DFT results

Task: estimate the HSE06 ΔSCF on r²SCAN+rVV10 geometries result for a Cl atom (in Cl2H2NSi; bonded to Si; one of 2 alike) of the adsorbed product of the step N-SiCl3* + NH3 → N-SiCl2(NH2)* + HCl (earlier: SiCl4 binds at N-H and loses Cl as HCl) on β-Si3N4(0001) surface with 6.0 NH2 and 6.0 NH groups per nm² (surface concentration Γ = 0.67 nm⁻²) (remark: its lab check passed, but had no case like this; the product may have lower forms).
Answer: EB(Cl 2p3/2) (adsorbate-free surface E_vac = 0, calibrated to one experimental line) 203.85 eV

Task: estimate the PBEsol ΔSCF on r²SCAN+rVV10 geometries result for a Cl atom (in Cl2HHfO; bonded to Hf; accepting an H bond from O; Cl-Hf 2.46 Å) of the adsorbed product of the step O-HfCl3* + H2O → O-HfCl2(OH)* + HCl (earlier: HfCl4 binds at O-H and loses Cl as HCl) on hydroxylated α-Al2O3(0001) surface with 15.3 bridging OH groups per nm² (surface concentration Γ = 0.73 nm⁻²) (remark: its lab check passed, but had no case like this; the product may have lower forms).
Answer: EB(Cl 2p3/2) (adsorbate-free surface E_vac = 0, calibrated to one experimental line) 202.60 eV

Task: estimate the RPBE ΔSCF on r²SCAN+rVV10 geometries result for a Cl atom (in ClH2Si; bonded to Si) of the adsorbed product of the step SiH2Cl2 → SiH2Cl* + Cl* on Mo(110) (clean surface) (surface concentration Γ = 0.89 nm⁻²) (remark: its lab check passed, but had no case like this; the product may have lower forms).
Answer: Cl 2p3/2 BE (vs. EF, one-point calibration to experiment) 199.31 eV

Q: What does HSE06 ΔSCF on r²SCAN+rVV10 geometries give for a Cl atom (in C3H7Cl2Si; bonded to Si, and to Zr of the surface; Cl-Si 2.20 Å, Cl-surface Zr 2.74 Å) of reacted Si(nPr)Cl3 (split into C3H7Cl2Si (on O and Zr) and Cl (on Zr)) on ZrO2(-111) (monoclinic, hydroxylated, bridging OH at 4.5 nm⁻²) (surface concentration Γ = 0.75 nm⁻²) (remark: its lab check passed, but had no case like this; other products may be lower)?
A: The EB(Cl 2p3/2) (adsorbate-free surface E_vac = 0, calibrated to one experimental line) is 204.39 eV.